Computed values

Calculations on an O atom (bonded to 1 In, 1 Ga and 1 Zn; to 2 In, 1 Ga and 1 Zn without the defect; 2.19 Å from the defect) at an O vacancy holding one H (charge +1; as H on metal; the missing O was bonded to 2 In and 1 Ga; nearest metals In at 2.1 Å, In at 2.2 Å, Ga at 2.9 Å, Zn at 3.8 Å and Zn at 4.1 Å) in a-InGaZnO₄ (low density, 5.53 g/cc) with LAK on r²SCAN geometries (remark: such values missed their lab check; a learned potential made the glass) yield a ¹⁷O quadrupolar coupling constant C_Q of 4.08 MHz.